Computed values

DFT-LDA predicts that the (100) surface plane of tetragonal dihafnium silicide (I4/mcm, #140) (film 12.9 angstroms in thickness) has an average nearest-neighbor distance of 2.668 Å, a slab thickness between the outermost nuclei of 11.38 Å and a smallest interatomic separation of 2.558 Å.

GGA-PBEsol predicts that the point defect P_Te (next to 1 Cu and 3 Ga) in rhombohedral copper gallium telluride (R3m, #160) (doped with 25% phosphorus) has a DOS within ~0.4 eV of E_F of 0.266 states/eV per atom.

GGA-PBE predicts that the point defect Va_O⁰ (site 6 of 6) in trigonal Zn2CdMg3O6 (P3m1, #156) (36-atom host supercell) has an average outward relaxation of the first-neighbor shell around the defect of -0.112 Å and a maximum displacement of a host atom from its unrelaxed position of 0.162 Å.

GGA-PBEsol predicts that diamond-cubic Ge (Fd-3m) has a DOS within ~0.2 eV of E_F of 0.019 states/eV per atom.

SevenNet-l3i5 (machine-learned potential) predicts that the point defect Va_Ga⁰ in CuPt-ordered GaInP2 (R3m, #160) (28-atom supercell, referenced to the pure elements) has an energy of formation of 2.33 eV.

rSCAN predicts that a neutral Si vacancy (next to 4 Si) in SnSi7 (P-43m) (32-atom cell, Sn-rich) (remark: doubtful: it includes the strain energy of another functional's geometry) has an energy of formation of 3.10 eV.

HSE gives the (100) surface plane of tetragonal SnPb4Se5 (I4/mmm, #139) (film 4.3 angstroms in thickness) a conduction band minimum below the vacuum level of 3.08 eV.

GGA-PBEsol gives monoclinic WHfO4 (Pc, #7) a DOS within ~0.4 eV of E_F of 0.342 states/eV per atom.

r²SCAN predicts that the (0001) surface plane of trigonal stannic oxide (P3221, #154) (film 12.8 angstroms in thickness) has a conduction band minimum below the vacuum level of 5.83 eV. Experiment gives SnO2 (P42/mnm) an electron affinity of 4.5 eV.

MEAM (force field) gives the (010) surface of Pt2Mo-type VNi2 (Immm) (8.8 Å film) a surface energy per unit area of 2.54 J m⁻².

r²SCAN predicts that B2 NiBe has a DOS within ~0.2 eV of E_F of 0.467 states/eV per atom and a mean carrier speed at the Fermi energy of 4.329 10⁵ m/s.

GGA-PBEsol gives the (100) surface of SnGeO4 (Cmmm) (9.7 Å film) an average nearest-neighbor distance of 1.910 Å, a slab thickness between the outermost nuclei of 9.166 Å and a smallest interatomic separation of 1.805 Å.

GGA-PBEsol gives the point defect P_O (site 2 of 2) in tetragonal strontium titanium oxide (P4/mmm, #123) (doped at 1 in 18, biaxially strained by +1% in the (001) plane) a unit cell dimension a of 3.935 Å, a c of 4.061 Å, a ⟨d_NN⟩ (dopant site, 2-fold coordination) of 2.330 Å and a change in average atomic volume of 4.838 %.

DFT-LDA gives trigonal Al3CuCo (P3m1, #156) an elastic stiffness coefficient c33 of 302.9 GPa, an elastic stiffness coefficient c44 of 90.95 GPa, a Poisson's ratio ν_H in the Hill approximation of 0.229, a longitudinal sound velocity v_l (polycrystalline) of 7.231 km/s, a transverse wave speed c_T in a polycrystalline solid of 4.288 km/s and a θ_D from the mean sound velocity of 595.5 K.

DFT-LDA predicts that the (010) surface of orthorhombic NiGe (Pnma) (3.4 Å film) has a DOS within ~0.4 eV of E_F of 0.667 states/eV per atom.

GGA-PBEsol gives the point defect As_Fe⁰ in tetragonal Fe2KAs2 (I4/mmm, #139) (25-atom host supercell) an average outward relaxation of the first-neighbor shell around the defect of 0.088 Å and a maximum displacement of a host atom from its unrelaxed position of 0.338 Å.

GGA-PBE predicts that the (11-20) surface plane of hexagonal SnCuCo (P63/mmc, #194) (film 4.2 angstroms in thickness) has a DOS within ~0.2 eV of E_F of 1.202 states/eV per atom.

GGA-PBE predicts that the (100) surface plane of orthorhombic CoRu3 (Imm2, #44) (film 8.0 angstroms in thickness) has a DOS within ~0.2 eV of E_F of 1.408 states/eV per atom, a DOS spin polarization near E_F of -7.42 % and a max. atomic spin moment m_s of 1.759 μB.

PET-OMAD-S+D3(BJ) (machine-learned potential) gives the (11-20) surface of Ga4AlSb5 (R3m) (6.5 Å film) a surface energy per unit area of 0.80 J m⁻².

r²SCAN gives the (110) surface plane of orthorhombic NiPt2Co (Pmmm, #47) (film 4.4 angstroms in thickness) a work function φ of 5.24 eV.

GGA-PBE predicts that the point defect Va_Al⁰ in α-calcium pentafluoroaluminate (C2/c, #15) (28-atom supercell, referenced to the pure elements) has an energy of formation of 16.66 eV.

EAM (force field) predicts that Fe2CoAu (Pmmm) (remark: doubtful: it relaxed to a cell whose proportions differ from the given one's by over 8%) has a lowest Γ-point phonon frequency excluding acoustic modes (imaginary reported as negative) of 84.08 1/cm.

PET-MAD-S 1.6 (machine-learned potential) gives monoclinic Si8GeCSn6 (Cm, #8) a formation energy of 0.31 eV per atom.

GGA-PBEsol gives the point defect Va_Nb⁰ (site 1 of 2) in hexagonal Nb3Ta2N5 (P-6m2, #187) (40-atom supercell, referenced to the pure elements) an energy of formation of 4.02 eV.